First-principles data

orthorhombic ScMoB3 in Cmcm by r²SCAN → r2SCAN-calculated λ × mean-squared phonon energy 597 meV², logarithmic average phonon frequency ω_log in r2SCAN 30.8 meV
defect chalcopyrite HgAl2S4 by r²SCAN → E_form -0.99 eV per atom
rhombohedral Li3Co2Ge2 in R-3m, no spin by r²SCAN → mass density 5.38 g/cm³, energy of cohesion 3.36 eV per atom, electronic DOS g(EF) 0.503 per eV per atom
hexagonal Nb3S4 in P6_3/m by r²SCAN → E_form -1.30 eV per atom
monoclinic Rb2Au2Cd in C2/c by r²SCAN → mass density 7.02 g/cm³, E_hull (compound itself excluded from the hull) 20 meV/atom, energy of cohesion 2.15 eV per atom, electronic DOS g(EF) 0.40 per eV per atom
hexagonal PrPtAs in P6_3/mmc by r2SCAN+rVV10, from the Fermi surface → average plasma frequency ωp 2.44 eV
rock salt KCl in Fm-3m by HSE06's gap, shifted by Allen-Heine-Cardona theory (PBEsol) and a learned potential's expansion (of a structure that only it relaxed) → calculated energy gap (T = 300 K) 5.85 eV; vs measured: band gap 8.5 eV (rock-salt, approximate)
tetragonal Li5Pd2 in P4/mbm by r2SCAN+rVV10 → current spin polarization (I_maj − I_min)/(I_maj + I_min) 0.0 %, rms Fermi velocity 8.16 10⁵ m/s, smallest principal plasma frequency 3.56 eV, ρλ 14.6 10⁻¹⁶ Ω m², ρλ figure of merit along the optimum axis 7.4 10⁻¹⁶ Ω m², product of bulk resistivity and mean free path along the least favourable axis 28.4 10⁻¹⁶ Ω m²
tetragonal ScPdH in P4/mmm by r²SCAN → cell volume per atom 12.8 Å³ per atom
tetragonal LiBiOBr2 in P4/nmm by r²SCAN → DOS effective mass of electrons mde 0.74 m_e, minimum directional electron effective mass 0.26 m_e, heaviest principal electron mass 46.98 m_e, vertical energy gap from the conduction band edge to the next band up 0.69 eV, hole density-of-states effective mass 5.00 m_e, smallest principal effective mass of holes 1.42 m_e
rhombohedral NaLiH2 in R-3m by r²SCAN → mass density 1.21 g/cm³, E_hull (compound itself excluded from the hull) 44 meV/atom, energy of cohesion 2.17 eV per atom
rhombohedral Li3AuSe2 in R-3c by r2SCAN, of the electrons alone, at long wavelengths → optical birefringence 0.577, n 2.430
trigonal Ba5O4(OH)2 in P-3m1 by HSE06+D3 → magnetic moment per atom 0.00 μ_B/atom
cubic HfOS in P2_13 by r2SCAN+rVV10 → cell volume per atom 15.1 Å³ per atom
monoclinic KNaBe2F6 in Cm by HSE → calculated bandgap energy 8.96 eV
RbHgScSe3 in Cmcm, gap: own, wavelength: 2000, thickness: 500 by r2SCAN+rVV10 with independent particles and r2SCAN+rVV10's gap, at long wavelengths → long-wavelength refractive index (IPA) 2.70, IPA birefringence Δn(0) in the static limit 0.395
tetragonal NaAlSe2 in I-42d by r²SCAN → mass density 3.30 g/cm³, energy of cohesion 3.66 eV per atom
triclinic Er5Sc11O24 in P-1 by GGA-PBEsol → mass density 5.71 g/cm³
monoclinic Ba2SrNbO5(OH) in P2_1 by r²SCAN → electronic part of the relative permittivity at the r²SCAN level 3.82
tetragonal RbNa2BP2 in I4/mmm by r2SCAN+rVV10 → magnetic moment per atom 0.00 μ_B/atom
cubic RbNa3HF3 in Pm-3m, start: r²SCAN by GW (G₀W₀@r2SCAN) → calculated bandgap energy 8.41 eV
hexagonal LaPtP in P6_3/mmc, wavelength: 633, thickness: 10 by r²SCAN → lowest plasma energy ħω_p over all polarisations 1.81 eV, spectral reflectance at 633 nm 36 %, Q_LSP (−ε′/ε″) at 633 nm 0.00, L* value 67, a* value -2, CIELAB b* 1
ZrNiPt2 in I4/mmm by phonons alone in PBEsol, at 300 K → electronic mean free path ℓ at T = 300 K 11.3 nm
hexagonal CaGaSi in P-6m2, metal: Ca by r²SCAN → reduction limit V_red (vs. Ca) 0.57 V, specific capacity for the first step of reduction by calcium 97 mAh/g, oxidative stability limit versus calcium 0.65 V, specific capacity for calcium removal in the first oxidation step 97 mAh/g
hexagonal Ni2InSb in P-6m2 by r²SCAN → E_form -0.21 eV per atom
cubic Tl2PoI6 in Fm-3m by r2SCAN+rVV10 → magnetic moment per atom 0.00 μ_B/atom
Mg5Ga3 in I4/mcm by r2SCAN, from the optical spectrum → Drude plasma frequency 5.35 eV
BaSnS2 in P21/c by r2SCAN, of the electrons alone, at long wavelengths → n 2.506, optical birefringence 0.112
Li2LuON in P3m1 by DD-r2SCANH with spin-orbit coupling → calculated bandgap energy 5.28 eV
trigonal Ca4Hf5N8 in P-3m1 by r2SCAN+rVV10 → cell volume per atom 13.6 Å³ per atom
hexagonal YCuSn in P6_3mc by phonons alone in PBEsol, at 300 K → electronic mean free path ℓ at T = 300 K 29.5 nm
trigonal CsNaAc2O4 in P3m1 by G₀W₀@r2SCAN → smallest vertical quasi-particle gap at the G₀W₀ level with an r²SCAN reference 5.17 eV, offset of the smallest direct gap above the band gap in G0W0 starting from r2SCAN 0.10 eV